According to transition-state theory on rev-vdW-DF2//r2SCAN+rVV10, (cyclopentadienyl)tris(dimethylamido)hafnium adsorbed on monoclinic ZrO$_{2}$(-111), hydroxylated (4.5 bridging OH per nm²) (1.33 nm² surface unit cell, gas-phase pressure of 10 Pa) (remark: not checked against measurements; a lower, reacted state exists; includes a rearrangement of the surface) has a log10 of the equilibrium fractional coverage by the intact molecule, ignoring reactions (250 °C) of -11.7. According to transition-state theory on optB88-vdW//r2SCAN+rVV10, RuO4 adsorbed on a full inhibitor layer of butanal (bound by butanal → C4H8O*; 0.9 per nm²) on amorphous Si3N4 with 4.3 NH2 and 4.3 NH per nm² (1.16 nm² cell, gas at 10 Pa) (remark: not checked against measurements; one patch of a glass that a learned potential made; the slab has a lower form; with estimated vibrations) has a log10 of the equilibrium fractional coverage by the intact molecule, ignoring reactions (250 °C) of -4.3. According to transition-state theory on rev-vdW-DF2//r2SCAN+rVV10, (cyclopentadienyl)tris(dimethylamido)hafnium adsorbed on a full inhibitor layer of 2,2,6,6-tetramethyl-3,5-heptanedione (enol) (bound by Hthd + OH* → C11H19O2* + H2O; 1.4 per nm²) on non-crystalline SiO$_{2}$ with 4.1 surface OH groups per square nanometer (1.45 nm² surface unit cell, gas-phase pressure of 10 Pa) (remark: not checked against measurements; one patch of a glass that a learned potential made; the reference layer relaxed to a lower form; the slab has a lower form; with estimated vibrations) has a log10 of the equilibrium fractional coverage by the intact molecule, ignoring reactions (250 °C) of -8.5. According to transition-state theory on optB88-vdW//r2SCAN+rVV10, H2O adsorbed on a full inhibitor layer of butanal (bound by butanal → C4H7O* + ½ H2; 4.0 per nm²) on clean W(110) surface (1.48 nm² surface unit cell, gas-phase pressure of 10 Pa) (remark: r2SCAN+rVV10 missed its lab check on layers' densities and losses) has a log10 of the equilibrium fractional coverage by the intact molecule, ignoring reactions (250 °C) of -7.2. At the transition-state theory on rev-vdW-DF2//r2SCAN+rVV10 level, Mo(C6H6)2 adsorbed on a full inhibitor layer of acetic acid (bound by AcOH → C2H3O2* + ½ H2; 5.6 per nm²) on clean (100)-oriented TiN surface (1.78 nm² surface unit cell, gas-phase pressure of 10 Pa) (remark: not checked against measurements; a structure isn't fully relaxed; with estimated vibrations) shows a log10 of the equilibrium fractional coverage by the intact molecule, ignoring reactions (250 °C) of -9.2. At the transition-state theory on optB88-vdW//r2SCAN+rVV10 level, pyridine adsorbed on Cu$_{2}$O(100) with a bridging OH density of 5.6 nm⁻², as a model of the native oxide on Cu (1.43 nm² surface unit cell, gas-phase pressure of 10 Pa) (remark: not checked against measurements) shows a log10 of the equilibrium fractional coverage by the intact molecule, ignoring reactions (250 °C) of -5.4. At the transition-state theory on HSE06-D3(BJ)//r2SCAN+rVV10 level, HfCl4 adsorbed on monoclinic HfO$_{2}$(-111) hydroxylated to 2.3 OH/nm² at terminal sites and 2.3 OH/nm² at bridging sites (1.31 nm² surface unit cell, gas-phase pressure of 10 Pa) (remark: not checked against measurements) shows a log10 of the equilibrium fractional coverage by the intact molecule, ignoring reactions (250 °C) of 0.0. At the transition-state theory on r2SCAN+rVV10 level, pentakis(dimethylamido)tantalum adsorbed on a full inhibitor layer of acetic acid (bound by AcOH → C2H3O2* + ½ H2; 7.6 per nm²) on clean Ru(0001) surface (1.57 nm² surface unit cell, gas-phase pressure of 10 Pa) (remark: not checked against measurements; with estimated vibrations) shows a log10 of the equilibrium fractional coverage by the intact molecule, ignoring reactions (250 °C) of -10.7.